Calculated properties

Crystal; Space group; Theory; Volumetric cohesive energy from auxiliary-field quantum Monte Carlo [eV/Å³]
tetragonal Cu2InGaS4; I-42m; derived from r2SCAN and from AFQMC on cohesion (with the RPA's size correction); 0.193